First-principles data

r2SCAN meta-GGA gives the (11-1) face of monoclinic InCs$_3$O$_3$ (C2/m) an adsorption energy of intact H$_2$ (r²SCAN) of -0.15 eV. r2SCAN, against HSE06's band edges gives a Li substitutional on Zn in orthorhombic Zn$_5$MgK$_2$O$_7$ (Pmn2$_1$) an energy of the defect's acceptor level (E$_{VBM}$ = 0) of 0.82 eV and a depth of the defect's deepest level from the nearer band edge of 0.82 eV. r2SCAN meta-GGA gives Ca8Ge11OsO32 (C2/m) a density of 4.94 g/cm³, a ΔE vs. competing phases of 28 meV atom⁻¹ and an E$_{coh}$ of 5.35 eV per atom. r2SCAN meta-GGA predicts that rhombohedral Mg$_3$CaTe$_4$ (R-3m) has a G of 24 GPa and a modulus of elasticity of 62 GPa. r2SCANh predicts that Ge23N32Te (R-3m) has an enthalpy of formation of 0.04 eV per atom. HSE06 hybrid DFT gives tetragonal Mg$_3$SiO (P4/mbm) a density of 2.65 g/cm³ and a ΔE vs. competing phases of 192 meV atom⁻¹. HSE06 hybrid DFT predicts that tetragonal TaAu$_2$AgTe$_4$ (P-42m) has a calculated E$_g$^dir of 1.97 eV and a calculated energy gap including spin-orbit interaction of 1.53 eV. r2SCAN+rVV10 gives interstitial O in Sr5Nb2O10 (P21) an E$_b$ of one added O atom of 0.88 eV, a partial atomic volume of a single added O atom of -1.6 Å³ and a total magnetic moment of the cell with one extra O atom relative to the pristine cell of 0.00 μB. r2SCAN meta-GGA gives tetragonal Ga$_2$ZnZr (P4/mmm) a G of 74 GPa and a modulus of elasticity of 182 GPa. r2SCAN meta-GGA predicts that tetragonal Hf$_7$Ca$_3$C$_7$O$_3$ (P4/mmm) has a density of 9.70 g/cm³, a ΔE vs. competing phases of 57 meV atom⁻¹, an E$_{coh}$ of 7.30 eV per atom and an electronic DOS g(E$_F$) of 0.09 per eV per atom. r2SCAN+rVV10 predicts that orthorhombic H$_4$Si$_2$C$_2$OF$_2$ (Imm2) has an enthalpy of formation of -1.36 eV per atom. r2SCAN+rVV10 gives tetragonal MoGa$_2$O$_6$ (P4$_2$/mnm) a G of 103 GPa and a modulus of elasticity of 268 GPa. r2SCAN meta-GGA predicts that orthorhombic ordered Ti$_2$In$_{0.5}$Al$_{0.5}$N (Pmmn) has a magnetization M of 0.00 Bohr magnetons per atom. r2SCAN meta-GGA predicts that tetragonal ZnTa$_5$ (P4/mmm) has a G of 55 GPa and a modulus of elasticity of 151 GPa. r2SCAN meta-GGA gives tetragonal Sn$_2$Ru$_2$Zr$_3$ (I4/mmm) (spin polarization neglected) an enthalpy of formation of -0.41 eV per atom. r2SCAN meta-GGA gives NaPr2RuO6 (sodium praseodymium ruthenium oxide) (P21/c) (remark: 4f moments left out) a magnetization M of 0.00 Bohr magnetons per atom. r2SCAN+rVV10 gives triclinic SnK$_2$CsBS$_5$ (P-1) a G of 8 GPa and a modulus of elasticity of 20 GPa. r2SCAN meta-GGA predicts that orthorhombic PtCu$_6$O$_8$ (Immm) has a density of 6.72 g/cm³, a ΔE vs. competing phases of 95 meV atom⁻¹, an E$_{coh}$ of 4.10 eV per atom and an electronic DOS g(E$_F$) of 0.20 per eV per atom. r2SCAN meta-GGA predicts that BaYGaTaN3 (P21/m) has a density of 6.94 g/cm³, a ΔE vs. competing phases of 29 meV atom⁻¹, an E$_{coh}$ of 5.82 eV per atom and an electronic DOS g(E$_F$) of 0.11 per eV per atom. r2SCAN meta-GGA gives orthorhombic AlK$_2$F$_5$ (Cmcm) a density of 2.62 g/cm³, a ΔE vs. competing phases of 45 meV atom⁻¹ and an E$_{coh}$ of 4.70 eV per atom. Experimentally, AlK2F5 (AlK2F5-3, orthorhombic Pbcn) has a density of 2.97 g/cm³ (single crystal, 293 K, X-ray density, single-crystal X-ray diffraction). DFT (PBEsol) gives the (310) face of cubic Ti$_4$Ge$_3$ (I-43d) a γ$_{surf}$ of 1.93 J m⁻². r2SCAN+rVV10 gives orthorhombic SnHfSc$_2$Bi$_2$O$_{12}$ (Cmm2) a magnetization M of 0.00 Bohr magnetons per atom. r2SCAN meta-GGA gives tetragonal GaPdRhMn (I-4m2) a density of 9.85 g/cm³, a ΔE vs. competing phases of 7 meV atom⁻¹, an E$_{coh}$ of 4.55 eV per atom and an electronic DOS g(E$_F$) of 0.15 per eV per atom. r2SCAN meta-GGA predicts that hexagonal Sm$_2$Pr$_3$Ge$_3$ (P6$_3$/mcm) (remark: 4f moments left out; the magnetic order is undecided) has a magnetization M of 0.10 Bohr magnetons per atom.